Simulation summary

[r²SCAN] Au4GaBi [C2/m]: imaginary part of the dielectric constant due to interband transitions at 0.5 eV = 84, imaginary part of the dielectric constant due to interband transitions at 0.75 eV = 71, imaginary part of the dielectric constant due to interband transitions at 1 eV = 60, imaginary part of the dielectric constant due to interband transitions at 1.25 eV = 46, imaginary part of the dielectric constant due to interband transitions at 1.5 eV = 40, imaginary part of the dielectric constant due to interband transitions at 2 eV = 23
[r2SCAN+rVV10] C11H17NO [C2]: number of 2p electrons per carbon atom in filled states = 2.9, VBM-referenced center of mass of the occupied C 2p partial DOS = -4.76 eV, number of 1s electrons per hydrogen atom in filled states = 0.7, VBM-referenced center of mass of the occupied H 1s partial DOS = -5.25 eV, number of 2p electrons per oxygen atom in filled states = 4.8, VBM-referenced center of mass of the occupied O 2p partial DOS = -3.45 eV
[r²SCAN] As1 Au3 Mg4 [R3̄m]: mean atoms-in-molecules (AIM) basin volume for Mg = 5.9 Å^3, mean atoms-in-molecules (AIM) basin volume for Au = 29.6 Å^3, mean atoms-in-molecules (AIM) basin volume for As = 32.5 Å^3
[r2SCAN+rVV10] Br1 Ga1 Y1 [P3̄m1]: mean atoms-in-molecules (AIM) basin volume for Y = 16.3 Å^3, mean atoms-in-molecules (AIM) basin volume for Ga = 23.2 Å^3, mean atoms-in-molecules (AIM) basin volume for Br = 37.6 Å^3